Relaxed structures from a DFT study of the etch step (*O)SiF3 + HF(g) → *OH + SiF4(g) (HF breaking the last Si-O back bond, with a neighbouring group of the surface as the proton's relay; once the site has reacted with 2 HF; the site also has a dative bond to *NH2) on amorphous Si2N2O with 1.7 NH2, 3.4 OH and 3.4 NH per nm²

They can include metastable forms, forms that only their symmetry keeps from distorting, and reference structures, such as a clean host or a free molecule. Many lattices were held, and may come from another functional. Learned potentials proposed many of the starting structures, and made any amorphous part.

A slab (3 F, 25 H, 38 N, 17 O and 35 Si atoms), relaxed in r2SCAN+rVV10 with the first 43 atoms held:
118
Lattice="10.922 0 0 0.0679 10.7905 0 0 0 25" pbc="T T F"
H 0.708 9.594 6
H 10.115 7.177 6.79
N 0.896 10.101 6.853
H 7.609 5.787 6.981
H 4.85 7.588 7.139
H 3.106 3.447 7.18
H 0.412 4.178 7.151
H 6.426 8.573 7.28
H 3.903 5.499 7.486
H 7.761 3.693 7.649
O 9.733 1.228 7.785
H 4.053 0.94 7.923
N 7.094 8.241 7.956
Si 10.594 10.637 7.956
N 2.712 3.195 8.079
Si 4.576 6.609 8.206
Si 7.427 6.565 8.23
Si 10.137 7.73 8.165
N 9.49 9.339 8.226
N 7.232 0.273 8.261
Si 1.631 9.395 8.302
H 3.095 9.39 8.338
N 7.762 3.069 8.437
Si 1.142 3.917 8.402
H 6.286 0.528 8.525
Si 8.35 1.501 8.583
N 0.922 7.84 8.628
Si 3.59 1.934 8.909
Si 7.85 9.495 8.861
N 6.018 6.035 9.082
N 8.939 6.819 9.06
N 0.775 10.541 9.269
N 3.588 7.161 9.469
O 0.424 2.97 9.571
N 1.164 5.246 9.554
Si 1.85 6.815 9.665
O 4.874 2.335 9.835
O 2.588 1.441 10.069
Si 8.107 3.356 10.133
N 8.503 1.684 10.305
N 9.365 4.446 10.44
Si 9.002 6.091 10.548
Si 0.161 4.258 10.594
Si 1.465 0.431 10.614
N 7.655 9.671 10.612
Si 6.156 5.459 10.717
N 6.69 3.831 10.952
Si 3.834 7.159 11.188
Si 7.767 0.55 11.268
Si 5.552 2.582 11.303
N 7.506 6.337 11.345
O 10.336 6.599 11.303
N 2.098 7.239 11.346
O 2.446 10.015 11.276
O 4.792 5.875 11.487
N 0.449 1.028 11.913
N 6.277 1.13 11.993
O 4.409 8.346 12.14
Si 1.814 8.756 12.08
N 0.146 9.095 12.127
O 4.57 3.403 12.271
N 0.403 4 12.348
Si 7.962 9.218 12.313
N 8.809 10.729 12.539
Si 10.42 7.628 12.576
Si 10.472 10.608 12.713
Si 0.878 2.403 12.881
Si 7.956 6.445 12.979
N 8.818 7.917 12.963
N 2.489 2.269 13.31
N 6.633 9.321 13.401
Si 5.92 0.169 13.457
Si 3.713 3.431 13.637
Si 10.624 5.063 13.61
N 8.902 5.152 13.635
N 0.341 6.669 13.707
N 2.34 8.588 13.716
Si 3.998 8.959 13.652
N 4.304 10.663 13.698
O 3.301 4.855 14.24
N 6.826 6.451 14.233
O 0.072 2.18 14.318
O 10.709 10.5 14.349
Si 3.288 1.14 14.368
O 6.867 3.6 14.665
Si 6.449 8.09 14.688
O 6.624 0.903 14.762
N 4.453 2.367 14.78
Si 1.443 7.532 14.757
Si 7.618 5.014 14.863
N 4.794 8.259 14.982
Si 0.407 0.874 15.259
Si 6.056 2.339 15.326
N 0.036 4.587 15.346
H 10.909 9.05 15.434
N 2.08 0.614 15.461
H 0.365 3.635 15.49
H 4.288 7.551 15.501
H 0.742 5.225 15.747
N 2.316 6.54 15.841
O 0.563 8.387 15.845
H 10.064 4.719 15.878
Si 3.292 5.103 15.998
F 4.931 5.076 16.001
O 7.431 8.378 15.969
H 2.369 10.641 16.092
F 2.445 3.722 16.227
H 7.451 9.292 16.269
N 8.266 5.115 16.443
H 9.659 1.006 16.729
O 10.621 1.003 16.707
H 2.164 6.918 16.773
H 8.307 6.043 16.851
N 6.354 2.386 17.012
H 7.909 4.442 17.114
H 6.207 1.522 17.519
H 5.855 3.124 17.5
F 3.353 5.332 17.648

A slab (26 H, 38 N, 17 O and 34 Si atoms), relaxed in r2SCAN+rVV10 with the first 43 atoms held:
115
Lattice="10.922 0 0 0.0679 10.7905 0 0 0 25" pbc="T T F"
H 0.708 9.594 6
H 10.115 7.177 6.79
N 0.896 10.101 6.853
H 7.609 5.787 6.981
H 4.85 7.588 7.139
H 3.106 3.447 7.18
H 0.412 4.178 7.151
H 6.426 8.573 7.28
H 3.903 5.499 7.486
H 7.761 3.693 7.649
O 9.733 1.228 7.785
H 4.053 0.94 7.923
N 7.094 8.241 7.956
Si 10.594 10.637 7.956
N 2.712 3.195 8.079
Si 4.576 6.609 8.206
Si 7.427 6.565 8.23
Si 10.137 7.73 8.165
N 9.49 9.339 8.226
N 7.232 0.273 8.261
Si 1.631 9.395 8.302
H 3.095 9.39 8.338
N 7.762 3.069 8.437
Si 1.142 3.917 8.402
H 6.286 0.528 8.525
Si 8.35 1.501 8.583
N 0.922 7.84 8.628
Si 3.59 1.934 8.909
Si 7.85 9.495 8.861
N 6.018 6.035 9.082
N 8.939 6.819 9.06
N 0.775 10.541 9.269
N 3.588 7.161 9.469
O 0.424 2.97 9.571
N 1.164 5.246 9.554
Si 1.85 6.815 9.665
O 4.874 2.335 9.835
O 2.588 1.441 10.069
Si 8.107 3.356 10.133
N 8.503 1.684 10.305
N 9.365 4.446 10.44
Si 9.002 6.091 10.548
Si 0.161 4.258 10.594
Si 1.464 0.433 10.615
N 7.664 9.653 10.614
Si 6.159 5.457 10.717
N 6.686 3.825 10.953
Si 3.833 7.199 11.181
Si 7.784 0.528 11.253
Si 5.588 2.536 11.277
O 10.325 6.61 11.306
N 2.105 7.245 11.349
O 2.442 10.009 11.271
N 7.505 6.323 11.353
O 4.791 5.893 11.507
N 0.468 1.032 11.92
N 6.281 1.087 11.943
Si 1.791 8.76 12.08
N 0.125 9.089 12.093
O 4.399 8.373 12.157
O 4.614 3.269 12.301
N 0.379 4.02 12.343
Si 7.956 9.223 12.335
N 8.814 10.731 12.537
Si 10.402 7.627 12.587
Si 10.479 10.603 12.703
Si 0.826 2.434 12.896
Si 7.939 6.429 12.997
N 8.795 7.911 12.98
Si 5.906 0.208 13.442
N 2.431 2.347 13.413
H 4.206 5.504 13.385
N 6.624 9.364 13.427
Si 3.739 3.406 13.632
Si 10.656 5.06 13.731
N 8.893 5.159 13.7
N 0.331 6.713 13.735
N 2.311 8.634 13.724
Si 3.969 9.021 13.664
N 4.278 10.74 13.729
O 3.565 4.996 13.91
N 6.772 6.463 14.225
O 10.887 2.122 14.277
O 10.721 10.431 14.33
Si 3.233 1.187 14.452
O 6.594 1.062 14.663
Si 6.435 8.125 14.709
Si 1.407 7.593 14.795
N 4.356 2.459 14.932
O 6.695 3.791 14.965
Si 7.656 5.102 14.957
N 4.775 8.304 14.974
Si 0.322 0.85 15.243
N 0.2 4.574 15.298
Si 5.998 2.38 15.418
N 2.006 0.653 15.517
H 2.978 5.893 15.46
H 4.222 7.664 15.539
H 0.167 3.613 15.59
H 10.81 8.992 15.579
H 0.997 5.069 15.683
N 2.41 6.656 15.805
O 0.564 8.403 15.942
O 7.364 8.444 16.013
H 2.277 10.66 16.131
H 7.832 7.666 16.359
H 9.317 5.413 16.5
N 8.298 5.462 16.496
H 9.536 0.886 16.665
O 10.497 0.95 16.675
H 2.23 6.658 16.796
N 6.349 2.135 17.068
H 7.935 4.965 17.299
H 6.301 1.185 17.41
H 5.985 2.77 17.763

A slab (26 H, 38 N, 17 O and 34 Si atoms), relaxed in r2SCAN+rVV10 with the first 43 atoms held:
115
Lattice="10.922 0 0 0.0679 10.7905 0 0 0 25" pbc="T T F"
H 0.708 9.594 6
H 10.115 7.177 6.79
N 0.896 10.101 6.853
H 7.609 5.787 6.981
H 4.85 7.588 7.139
H 3.106 3.447 7.18
H 0.412 4.178 7.151
H 6.426 8.573 7.28
H 3.903 5.499 7.486
H 7.761 3.693 7.649
O 9.733 1.228 7.785
H 4.053 0.94 7.923
N 7.094 8.241 7.956
Si 10.594 10.637 7.956
N 2.712 3.195 8.079
Si 4.576 6.609 8.206
Si 7.427 6.565 8.23
Si 10.137 7.73 8.165
N 9.49 9.339 8.226
N 7.232 0.273 8.261
Si 1.631 9.395 8.302
H 3.095 9.39 8.338
N 7.762 3.069 8.437
Si 1.142 3.917 8.402
H 6.286 0.528 8.525
Si 8.35 1.501 8.583
N 0.922 7.84 8.628
Si 3.59 1.934 8.909
Si 7.85 9.495 8.861
N 6.018 6.035 9.082
N 8.939 6.819 9.06
N 0.775 10.541 9.269
N 3.588 7.161 9.469
O 0.424 2.97 9.571
N 1.164 5.246 9.554
Si 1.85 6.815 9.665
O 4.874 2.335 9.835
O 2.588 1.441 10.069
Si 8.107 3.356 10.133
N 8.503 1.684 10.305
N 9.365 4.446 10.44
Si 9.002 6.091 10.548
Si 0.161 4.258 10.594
Si 1.464 0.431 10.615
N 7.665 9.66 10.611
Si 6.162 5.46 10.72
N 6.686 3.827 10.952
Si 3.83 7.193 11.18
Si 7.784 0.535 11.26
Si 5.583 2.544 11.278
O 10.324 6.613 11.308
N 2.102 7.243 11.349
O 2.442 10.006 11.267
N 7.508 6.324 11.363
O 4.793 5.893 11.508
N 0.468 1.028 11.918
N 6.283 1.099 11.96
Si 1.791 8.759 12.079
N 0.127 9.089 12.104
O 4.394 8.367 12.155
O 4.594 3.284 12.282
N 0.384 4.021 12.335
Si 7.96 9.218 12.32
N 8.812 10.729 12.541
Si 10.408 7.623 12.594
Si 10.479 10.605 12.708
Si 0.829 2.438 12.888
Si 7.961 6.428 13.007
N 8.801 7.917 12.982
Si 5.894 0.189 13.434
N 2.433 2.339 13.404
H 4.204 5.508 13.414
N 6.613 9.349 13.395
Si 3.734 3.406 13.626
Si 10.673 5.049 13.735
N 8.91 5.164 13.711
N 0.336 6.707 13.744
N 2.308 8.632 13.724
Si 3.964 9.009 13.661
N 4.268 10.724 13.716
O 3.56 4.991 13.926
N 6.796 6.467 14.245
O 10.871 2.128 14.254
O 10.708 10.445 14.343
Si 3.234 1.18 14.435
O 6.57 0.972 14.717
Si 6.429 8.119 14.68
O 6.788 3.693 14.777
Si 1.41 7.594 14.799
N 4.38 2.438 14.899
Si 7.636 5.073 14.945
N 4.774 8.288 14.969
Si 0.323 0.877 15.234
N 0.347 4.498 15.224
Si 6.029 2.374 15.367
N 2.005 0.653 15.505
H 2.88 5.846 15.498
H 4.217 7.633 15.519
H 10.826 9.017 15.548
H 0.105 3.633 15.665
N 2.425 6.689 15.826
H 0.717 5.193 15.853
O 0.561 8.42 15.933
O 7.412 8.443 15.956
H 2.262 10.636 16.092
H 7.488 9.378 16.172
H 9.537 1.089 16.644
N 7.975 5.302 16.589
O 10.498 1.02 16.667
H 8.351 6.206 16.848
H 2.201 6.687 16.81
N 6.433 2.314 17.026
H 8.425 4.56 17.106
H 6.35 3.184 17.537
H 6.063 1.558 17.587

A slab (26 H, 38 N, 17 O and 34 Si atoms), relaxed in r2SCAN+rVV10 with the first 43 atoms held:
115
Lattice="10.922 0 0 0.0679 10.7905 0 0 0 25" pbc="T T F"
H 0.708 9.594 6
H 10.115 7.177 6.79
N 0.896 10.101 6.853
H 7.609 5.787 6.981
H 4.85 7.588 7.139
H 3.106 3.447 7.18
H 0.412 4.178 7.151
H 6.426 8.573 7.28
H 3.903 5.499 7.486
H 7.761 3.693 7.649
O 9.733 1.228 7.785
H 4.053 0.94 7.923
N 7.094 8.241 7.956
Si 10.594 10.637 7.956
N 2.712 3.195 8.079
Si 4.576 6.609 8.206
Si 7.427 6.565 8.23
Si 10.137 7.73 8.165
N 9.49 9.339 8.226
N 7.232 0.273 8.261
Si 1.631 9.395 8.302
H 3.095 9.39 8.338
N 7.762 3.069 8.437
Si 1.142 3.917 8.402
H 6.286 0.528 8.525
Si 8.35 1.501 8.583
N 0.922 7.84 8.628
Si 3.59 1.934 8.909
Si 7.85 9.495 8.861
N 6.018 6.035 9.082
N 8.939 6.819 9.06
N 0.775 10.541 9.269
N 3.588 7.161 9.469
O 0.424 2.97 9.571
N 1.164 5.246 9.554
Si 1.85 6.815 9.665
O 4.874 2.335 9.835
O 2.588 1.441 10.069
Si 8.107 3.356 10.133
N 8.503 1.684 10.305
N 9.365 4.446 10.44
Si 9.002 6.091 10.548
Si 0.161 4.258 10.594
Si 1.465 0.431 10.614
N 7.662 9.665 10.611
Si 6.159 5.457 10.715
N 6.692 3.827 10.951
Si 3.831 7.156 11.195
Si 7.78 0.541 11.258
Si 5.578 2.556 11.28
O 10.327 6.607 11.305
O 2.443 10.013 11.278
N 7.505 6.329 11.356
N 2.097 7.236 11.35
O 4.796 5.874 11.479
N 0.46 1.026 11.917
N 6.281 1.106 11.959
Si 1.798 8.753 12.073
N 0.132 9.087 12.099
O 4.388 8.357 12.154
O 4.592 3.289 12.28
Si 7.958 9.228 12.314
N 0.369 4.009 12.358
N 8.814 10.734 12.538
Si 10.398 7.628 12.578
Si 10.477 10.599 12.701
Si 0.839 2.42 12.891
Si 7.936 6.446 13
N 8.796 7.925 12.97
Si 5.905 0.21 13.438
N 2.447 2.324 13.373
N 6.623 9.373 13.401
Si 3.713 3.456 13.607
Si 10.627 5.044 13.713
N 8.874 5.175 13.699
N 0.302 6.7 13.738
N 2.308 8.623 13.727
Si 3.969 8.995 13.657
N 4.29 10.71 13.746
O 3.47 5.016 13.796
O 10.926 2.115 14.294
N 6.803 6.509 14.262
O 10.714 10.431 14.338
Si 3.255 1.195 14.416
H 3.161 5.482 14.62
O 6.581 1.016 14.707
Si 6.437 8.155 14.682
O 6.751 3.736 14.83
Si 1.395 7.567 14.762
N 4.365 2.478 14.889
Si 7.618 5.101 14.95
N 4.758 8.246 14.976
Si 0.358 0.833 15.237
H 4.345 7.35 15.223
N 0.193 4.548 15.302
Si 6.001 2.392 15.379
N 2.044 0.627 15.493
H 10.94 3.579 15.517
H 10.891 9.037 15.565
N 2.361 6.459 15.688
H 1.77 5.645 15.904
O 0.606 8.406 15.933
H 10.557 5.102 15.954
O 7.387 8.535 15.968
H 7.688 9.449 15.989
H 2.321 10.56 15.997
O 10.469 0.886 16.645
N 8.097 5.317 16.557
H 2.702 6.856 16.557
H 8.212 6.245 16.938
N 6.319 2.266 17.054
H 7.936 4.601 17.248
H 0.065 1.07 17.431
H 6.423 1.34 17.443
H 5.809 2.855 17.695
